{"formula": "HCOOH* → CHOH* + O* on Mo(110) precovered with 1.7 C6H6/nm²", "case": "cell cross-section 1.75 nm^2", "xc": "r2SCAN+rVV10//rev-vdW-DF2", "remark": "the same calculation in rev-vdW-DF2 missed its lab check on clean surfaces' barriers; the barrier may be too high, as the path starts above the reactants' lowest state; any barrier to entering the layer is left out", "E_a,app (from the gas-phase reactant) [eV]": -1.45}
{"formula": "4H-SiC", "sg": "P63mc", "case": "interstitial C next to interstitial O, net spin 1 μB at charge +1 and 0 μB at charge 0", "xc": "HISS", "remark": "such barriers missed their lab check, and real ones can be far lower", "hole capture barrier from Marcus theory (initial charge state 0) [eV]": 0.72}
{"formula": "hydroxylated MgO(111) bearing 13.1 bridging OH groups per nm²", "case": "reaction O-Mg(C5H5)* + O3 → O-Mg(C5H5O3)* (oxidant's insertion; following O-H* + MgCp2 → O-Mg(C5H5)* + CpH; the grafted Mg is bonded to one O and two OH of the surface), periodic surface cell, 0.91 nm²", "xc": "r2SCAN+rVV10", "remark": "not checked against measurements", "energy of the product relative to the separated reactants [eV]": -1.23}
{"formula": "reaction Al(N(CH3)2)(dmap)* → Al(N(CH3)2)* + dmap* on Al/Cu-terminated θ-CuAl2(101)", "case": "dmap: 1-dimethylamino-2-propoxide", "xc": "r2SCAN+rVV10//rev-vdW-DF2", "remark": "this method puts whole depositions too far uphill", "reaction energy with each species adsorbed separately [eV]": 0.45}
{"formula": "monoclinic ZrO2", "sg": "P21/c", "case": "Ca on Zr's site next to a vacancy of O, charge 0, on the O site with 3 Zr at 2.05 to 2.16 Å, atom: Zr with 6 O at 2.03 to 2.16 Å, 2.3 Å from the defect", "xc": "HSE06 ΔSCF on r2SCAN geometries", "remark": "such values missed their lab check, which had only other elements", "Zr 3d core-level shift relative to the perfect crystal [eV]": 0.24}
{"formula": "amorphous InZnO_x (In/Zn = 5/1)", "case": "O atom (bonded to 4 In at 2.15 to 2.22 Å), defect-free, melt-quenched sample 5", "xc": "r2SCAN with semicore states", "remark": "such values missed their lab check; a learned potential made the glass", "¹⁷O QCC (C_Q) [MHz]": -2.73}
{"formula": "aqueous reaction of H2SO5 with GeH(GeH3)(OH)-GeH3 (a model cluster for germanium) that oxidizes the Ge–Ge bond", "case": "3 further explicit H2O molecules, [etchant] 1 M, preassociated, alternative path, one-step oxidation pathway", "xc": "r2SCAN-D4/SMD//B3LYP-D4", "remark": "this method missed its lab check; ωB97M-V's barriers for Ge and SiGe are far above those from measured etch rates", "activation free energy at 25 °C (largest rise from the reactants or any earlier minimum) [kJ mol⁻¹]": 53.0}
{"formula": "Si2Cl6* → SiCl2SiCl3* + Cl* on F-precovered, Si-terminated tetragonal MoSi2(112) (12.1 F/nm²)", "case": "cell cross-section 1.24 nm^2", "xc": "optB88-vdW//rev-vdW-DF2", "remark": "the same calculation in rev-vdW-DF2 missed its lab check on clean surfaces' barriers; the surface itself rearranges; the layer rearranges into a higher form than its reference, and a lower one may exist; may include a further rebuilding of the surface; the clean surface's value is doubtful; it binds differently on the clean surface", "change in transition-state energy from the clean surface, with both energies relative to the gas [eV]": 4.18}
{"formula": "third transition state in the aqueous cleavage of the Si-Si bond of Si(OH)3-Si(OH)3 (a cluster model of silicon) by HF2⁻", "case": "3 further explicit waters, etchant at 1 mol/L, associative path; at this point: H transfer", "xc": "B3LYP-D4/C-PCM", "interatomic distance r(Si-Si) for the bond to the departing group [Å]": 3.896, "magnitude of the imaginary frequency ν‡ [cm-1]": 971}
{"formula": "In on Si's site with added H near the interface of pseudomorphic Si0.75Ge0.25 on Si(001)", "case": "3.4 Å from interface 1 on the Si side", "xc": "HISS", "remark": "one site in one model; not checked against measurements", "E_b(H) at constant q = 0 (vs. free H atom, E_b > 0 means bound) [eV]": 2.41, "hydrogen binding energy referenced to the free atom (Fermi energy at the Si0.75Ge0.25 valence-band maximum, positive if favourable) [eV]": 2.33, "H binding energy E_b (free-atom reference, positive if bound, E_F at Si0.75Ge0.25 midgap) [eV]": 1.75, "binding energy relative to an isolated H atom with the Fermi level at the conduction band minimum of Si0.75Ge0.25 (positive = bound) [eV]": 1.16}
{"formula": "MnCl2(10-14) surface", "case": "reaction Mn* + 2 Cl* + 2 PF3(g) → Mn vacancy + MnCl2(PF3)2(g) at a top Mn atom (originally bonded to 5 Cl), 1.58 nm^2 surface supercell", "xc": "r2SCAN+rVV10", "remark": "not checked against measurements", "energy of the overall reaction per atom removed [eV]": 2.03}
{"formula": "GaAs", "sg": "F-43m", "case": "P on Ga's site at the Ga core of the 30° Shockley partial, Burgers vector 1/6⟨112⟩, line along ⟨110⟩, glide plane (111), core structure: glide set, with its core atoms paired along the line, one defect per 16.0 Å of line", "xc": "r²SCAN", "remark": "not checked against measurements; includes the potential of a charged line, which depends on the cell", "charge transition level ε(+2/+1) at the dislocation core, relative to the bulk VBM [eV]": 0.62, "charge transition level ε(+1/0) at the dislocation core, relative to the bulk VBM [eV]": 0.77}
{"formula": "rearranged form of bare β-Si3N4(0001)", "case": "one impact of a neutral 50 eV Ar atom, incident along the normal, on a line that passes 1.78 Å from N 0.8 Å below the top and 0.46 Å from Si 1.9 Å below the top, slab at 0 K, depths below the host's highest atom, negative above it", "xc": "r2SCAN molecular dynamics", "remark": "one trajectory, not a mean", "substrate kinetic energy E_k at 217.5 fs [eV]": 13.61, "substrate kinetic energy E_k at 260.1 fs [eV]": 10.25}
{"formula": "pyridine adsorbed on fluorinated α-Al2O3(1-102), with 8.2 terminal F and 8.2 bridging F per nm²", "case": "non-dissociative adsorption, θ = 0.82 nm⁻²", "xc": "r2SCAN+rVV10", "remark": "not checked against measurements; the surface is metastable, as it has a lower form; a bond of the surface opens", "E_ads (negative for stable adsorption) [eV]": -2.62}
{"formula": "bare a-InGaZnO4 surface", "case": "recoil ejection of O from the surface, O launched straight out along the surface normal, 1×O-Zn + 2×O-Ga bonds, 0.90 Å under the highest atom, A = 1.16 nm², T = 0 K", "xc": "RPBE on r2SCAN geometries", "remark": "not checked against measurements; a learned potential made the glass", "vertical dissociation energy for removing a neutral oxygen atom at fixed geometry [eV]": 6.55}
{"formula": "amorphous Ga-Zn oxide (Ga:Zn = 1:1)", "case": "O atom (bonded to 2 Ga and 1 Zn; 3.69 Å from the defect) at interstitial H (charge -1; as H on metal; nearest metals Zn at 1.6 Å, Zn at 1.8 Å, Ga at 2.8 Å, Zn at 2.9 Å and Zn at 2.9 Å)", "xc": "HSE06 on r2SCAN geometries", "remark": "such values missed their lab check; a learned potential made the glass; usually not the lowest form at this charge", "¹⁷O QCC (C_Q) [MHz]": 4.20}